Calculated properties

Formula, Case, Method, Remark, Result
gaseous InMe(NH2)2, name: diamido(methyl)indium, binary-encounter-Bethe (BEB) theory on G0W0 levels//ωB97X-D3(BJ), this method missed its lab check, peak electron-impact total ionization cross section (TICS) 13.7 Å²
silicon (111) surface with one CH3 bonded to every outermost atom, "F atom (in ClF, which has no bond to the surface; bonded to Cl) of reacted ClF3 (split into ClF (with no bond to the surface), CH3F (with CH3 from the slab, with no bond to the surface) and F (on Si)), coverage 0.87 per nm²", r2SCAN+rVV10, other products may be lower, F-Cl bond distance 1.66 Å; height relative to the topmost heavy atom of the surface before adsorption 2.8 Å
amorphous In-Ga oxide (In:Ga = 2:1), "In atom (with a share of the trapped electrons; neighbours O at 2.13, 2.19 and 2.40 Å; nearest metal In at 3.12 Å; 4.07 Å from the defect) at an O vacancy holding one H (charge -1; as H on metal; the missing O was bonded to 4 In; nearest metals In at 2.0 Å, In at 2.2 Å, In at 2.4 Å, In at 2.6 Å and Ga at 3.4 Å)", r2SCAN, "such values missed their lab check, which had only other elements; a learned potential made the glass; it may ionize in a larger cell; metals trap two of the electrons, and in HSE06 such forms are almost never as stable as charge +1; includes a lasting rearrangement of the glass", quadrupole coupling constant C_Q of ¹¹⁵In 260 MHz; ηQ 0.69
wurtzite GaN with 25% Zn and 25% Sn on the cation sublattice, "stress-free, one quasi-random Ga24Zn12Sn12N48 cell, uniform polarization reversal through the layered hexagonal structure", r2SCAN+rVV10, not checked against measurements, "activation barrier for ferroelectric switching 348.5 meV per formula unit; ΔE between final and initial polarization states, E_final − E_initial, with dopants kept on their original sites 0.8 meV per formula unit; Psp (half the switching charge along c) 125.8 μC/cm2"
"gallium zinc oxide (amorphous, 1 Ga per 5 Zn)", "Ga atom (with a share of the trapped electrons; neighbours O at 1.85, 1.85 and 1.90 Å; nearest metal Zn at 2.53 Å; 2.56 Å from the defect) at interstitial H (charge -1; as a hydroxyl; nearest metals Zn at 2.3 Å, Zn at 2.4 Å, Zn at 2.6 Å, Ga at 2.6 Å and Zn at 2.6 Å)", HSE06 on r2SCAN geometries, "such values missed their lab check; a learned potential made the glass; metals trap two of the electrons, and in HSE06 such forms are almost never as stable as charge +1; includes a lasting rearrangement of the glass", ⁷¹Ga quadrupole coupling constant (C_Q) 9.3 MHz; ηQ 0.77
heavily doped ZnTe (F-43m) with 1.56% substitution of Zn by Ga ([Ga] = 2.8×10²⁰ cm⁻³), "periodic array of neutral dopants, at the undoped r2SCAN+rVV10 lattice, no spin-orbit coupling", LAK on r2SCAN geometries, not checked against measurements, mean energy of the minority-spin Ga s level in the conduction band (above the valence band edge) 2.20 eV; bottom of the minority-spin Ga s level in the conduction band (above the valence band edge) 1.91 eV; top of the minority-spin Ga s level in the conduction band (above the valence band edge) 2.26 eV; filling of the minority-spin Ga s level in the conduction band 0.0 %; share on Ga of the minority-spin Ga s level in the conduction band 31 %
a C dangling bond (backed by three Si) near the interface of SiO2 on the polar faces of 4H-SiC, "0.8 Å into the 4H-SiC from interface 2, the C face, (000-1), of 4H-SiC against SiO2, total charge 0, reaction: C-H + HCl → C-Cl + H2", HSE06, one path at one site in one model; not checked against measurements, relative energy of the transition structure (zero: neutral passivated defect alone + gaseous HCl) 6.74 eV; ΔE_rxn (separated reactants → separated products) 2.22 eV
Ru(PF3)5* → Ru(PF3)4* + PF3* on Ru(0001) precovered with 7.5 H atoms/nm², 1.59 nm² cell, RPBE//rev-vdW-DF2, "the barrier may be too high, as the path starts above the reactants' lowest state; no saddle was found on the path", "barrier along the proposed path, relative to the gas-phase reactant 2.86 eV"
3C-SiC, "Zr substituting for C, charge +2, Zr relaxed off the site, like an interstitial beside a vacancy", HSE06 (partly with r2SCAN force constants) + T-matrix, "not checked against measurements; the defect's scattering is probably a little low; a charged defect's resonance can depend on the cell's size; from a small supercell, whose images affect the defect strongly", "lowest resonant phonon-scattering frequency, sharp or broad, from the scattering phase shifts 5.0 THz"
"CdS:Br (wurtzite, P63mc) with Br_S on 6.25% of the S sublattice, 1.2×10²¹ cm⁻³", "periodic array of neutral dopants, at the undoped r2SCAN+rVV10 lattice", r2SCAN, not checked against measurements, "difference in Fermi level depth in the conduction band (with SOC minus without, undoped host, rigid bands, equal electron count) -0.002 eV"
β-Si3N4 (0001) facet functionalized with NH2 at 6.0/nm² and NH at 6.0/nm², "Cl atom (in Cl3H2NTa; bonded to Ta; one of 3 alike) of the adsorbed product of the step N-TaCl4* + NH3 → N-TaCl3(NH2)* + HCl (earlier: TaCl5 binds at N-H and loses Cl as HCl), coverage 0.67 per nm²", PBEsol ΔSCF on r2SCAN+rVV10 geometries, not checked against measurements; the product may have lower forms, Cl 2p3/2 core-level shift vs. the mean of the 5 Cl atoms bonded to Ta in gas-phase TaCl5 -3.46 eV
amorphous In-Ga oxide (In:Ga = 1:5), "Ga atom (bonded to 4 O; 3.69 Å from the defect) at an O vacancy (charge 0; the missing O was bonded to 3 Ga; nearest metals Ga at 1.4 Å, Ga at 1.7 Å, Ga at 2.8 Å, Ga at 3.1 Å and Ga at 3.3 Å)", r2SCAN, such values missed their lab check; a learned potential made the glass; includes a lasting rearrangement of the glass, ⁷¹Ga quadrupole coupling constant (C_Q) 13.7 MHz; ηQ 0.50